Sr-Rh-Zn compound Sr$_{2}$Rh$_{5}$Zn$_{5}$ in Pmmm, v$_{\mathrm{Zn}}^{0}$ (next to 4 Rh and 4 Zn), 24-atom cell, from the pure elements; MACE-MPA-0 (machine-learned potential); defect formation energy 1.64 eV
SrB2MnO6 in R-3, Se substituting for O, 1 in 24; r2SCAN; substitution energy 4.86 eV
Zr2AlC in R-3m, (11-20) surface, 9.9 Å film; r2SCAN+SOC; density of states within about 0.2 eV of the Fermi level 0.660 states/eV per atom
Pt-Zn-In compound Pt$_{9}$ZnIn$_{2}$ in P4/mmm, Ag$_{\mathrm{In}}$, 1 in 4; PBEsol; density of states within about 0.4 eV of the Fermi level 0.794 states/eV per atom
Ir-Pt-Pd compound IrPt$_{4}$Pd$_{3}$ in I4/mmm, (100) slab, 7.8 Å film; HSE06; computed band gap 0.00 eV
chromium molybdenum vanadium nitride Cr$_{2}$MoVN$_{4}$ in P$\bar{6}$m2, (11$\bar{2}$0) slab, 4.1 Å film; r2SCAN (remark: doubtful: the run may have ended in a false, metastable or unconverged electronic or spin state); net moment 0.66 μB/atom
Nb-Pt-Al compound NbPt$_{12}$Al$_{3}$ in P4/mmm, v$_{\mathrm{Al}}^{0}$ (site 2 of 2), 32-atom cell; r2SCAN+SOC; density of states within about 0.4 eV of the Fermi level 0.558 states/eV per atom
strontium palladium arsenide SrPdAs in P6$_{3}$/mmc, Co$_{\mathrm{Pd}}$, 1 in 8; HSE06; spin polarisation near the Fermi level -10.13 %; net spin moment of the cell 2.569 μB; largest spin moment on one atom 2.173 μB
Mg-Y-Ag compound MgYAg$_{6}$ in C2/m; LDA; density of states within about 0.4 eV of the Fermi level 0.387 states/eV per atom
hafnium titanium silicide HfTiSi$_{4}$ in Pmma; r2SCAN; density of states within about 0.4 eV of the Fermi level 0.255 states/eV per atom
As1 In6 Sb5 in C2, v$_{\mathrm{Sb}}^{0}$ (site 3 of 5), 36-atom cell, from the pure elements; N12 (remark: doubtful: it includes the strain energy of another functional's geometry); defect formation energy 2.17 eV
filled β-Mn-type Mo$_{3}$Ni$_{2}$N, C$_{\mathrm{N}}$, 1 in 4; PBEsol; substitution energy 1.32 eV
Sr-Pt-Cu-Ga compound SrPtCuGa$_{2}$ in P4/nmm, Zn$_{\mathrm{Ga}}$ (5-fold site), 12.5% Zn; HSE06; density of states within about 0.4 eV of the Fermi level 0.388 states/eV per atom
Rh-Cu compound RhCu$_{5}$ in Cmmm, Rh$_{\mathrm{Cu}}^{0}$ (site 3 of 3), 36-atom cell, Cu-rich; PET-OMat-S (machine-learned potential); defect formation energy 0.17 eV
stannite-type Cu$_{2}$ZnGeTe$_{4}$, Ir$_{\mathrm{Zn}}$, 1 in 5; PBEsol (remark: doubtful); substitution energy 1.74 eV
hafnium molybdenum nitride HfMoN in P4/nmm, Se$_{\mathrm{N}}$, 1 in 8; optB88-vdW; density of states within about 0.4 eV of the Fermi level 0.392 states/eV per atom
scandium indium selenide ScInSe$_{2}$ in R$\bar{3}$m, (11$\bar{2}$0) slab, 5.8 Å film; TASK; electron affinity 3.23 eV
Mo3 Nb1 Se6 Te2 in P1, Bi$_{\mathrm{Te}}$ (next to 1 Mo and 2 Nb), 1 in 4; MACE-MPA-0 (machine-learned potential) (remark: doubtful: it includes the strain energy of another functional's geometry); substitution energy 0.91 eV
AgAlSe2 in P42/m, (101) surface, 17.2 Å film; HSEsol; computed band gap 3.41 eV; vs measured: bulk AgAlSe2 (chalcopyrite, I-42d): band gap 2.55 eV
chromium platinum antimonide CrPt$_{6}$Sb in P4/mmm, v$_{\mathrm{Pt}}^{0}$ (next to 8 Pt and 4 Sb), 32-atom cell; MS-PBEl; density of states within about 0.4 eV of the Fermi level 0.775 states/eV per atom; spin polarisation near the Fermi level 38.56 %; net spin moment of the cell 13.92 μB; largest spin moment on one atom 3.143 μB
Ca-Rh-Zn compound Ca$_{2}$RhZn$_{3}$ in R$\bar{3}$m; HSE06; density of states within about 0.4 eV of the Fermi level 0.454 states/eV per atom
As1 S1 Sc2 (11$\bar{2}$0) in R$\bar{3}$m, 13.1 Å film; optB86b-vdW (remark: doubtful: it includes the strain energy of another functional's geometry); surface energy 1.42 J/m2
Be-Hf compound Be$_{2}$Hf in P6/mmm, Nb$_{\mathrm{Hf}}$, 1 in 12; r2SCAN+SOC (remark: doubtful: it includes the strain energy of another functional's geometry); substitution energy -0.01 eV
Br1 Cl1 Pb1 (110) in Pnma, 5.9 Å film; HSE06; ionization energy 7.33 eV
Rh-Ni-Al compound Rh$_{2}$NiAl in Fm$\bar{3}$m, (110) slab, 6.2 Å film; LDA (remark: doubtful: it includes the strain energy of another functional's geometry); surface energy 2.50 J/m2
Ti-W-Co compound Ti$_{2}$WCo in Cmmm; PBEsol; net moment 0.00 μB/atom
Y-Cu-Ag-Al compound Y$_{3}$CuAg$_{2}$Al$_{3}$ in P$\bar{6}$2m; PBEsol; computed band gap 0.00 eV
Bi2 S1 Se1 Te1 in Pm; HSE06+D3; density 7.249 g/cm³; mean distance to the nearest neighbour 2.864 Å; lattice constant a 7.206 Å; lattice constant b 4.168 Å; lattice constant c 10.24 Å; β of the conventional cell 102.1 °
CaAuP in P63/mmc, (11-20) surface, 6.3 Å film; r2SCAN; electron affinity 4.04 eV
In4Ga4Se7Te in P1, neutral Te-on-In antisite (site 4 of 4), 32-atom cell, from the pure elements; MS-PBEl (remark: doubtful: it includes the strain energy of another functional's geometry); defect formation energy 2.22 eV
LiYCu2P2 in P-3m1, (10-10) surface, 13.6 Å film; r2SCAN; mean distance to the nearest neighbour 2.394 Å; distance between the film's outermost nuclei 12.55 Å; shortest distance between two atoms 2.193 Å
magnesium cadmium selenide MgCd$_{2}$Se$_{3}$ in P$\bar{3}$m1, (10$\bar{1}$0) slab, 3.4 Å film; r2SCAN; electron affinity 4.33 eV